Computed values

With r2SCAN+rVV10, we obtain for Ag_3 supported on hydroxylated α-Al2O3 (0001) with 15.3 bridging OH/nm² (most stable 3D or vertical isomer) a shortest Ag-Ag distance within the cluster of 2.57 Å, a shortest distance to a surface O atom of 2.20 Å, a net Bader charge on the cluster of -0.03 e, a net Hirshfeld spin moment on the cluster of 0.8 μB and an adhesion energy against the free cluster frozen in this shape (positive if bound) of 1.46 eV.

With r2SCAN, we obtain for Ti segregated to the coincidence interface between Mo(110) and Ru(0001) (interfacial solute density of one atom per 1.05 nm², 15:16 surface cells in coincidence at 24.7°, ruthenium layer strained by 3% and 0.9%) (remark: not checked against measurements; an idealized interface, with no sites tried inside the Ru) a free-surface segregation energy from a substitutional site in bulk Mo (negative if bound) (solute on the Ru fracture surface) of 0.06 eV.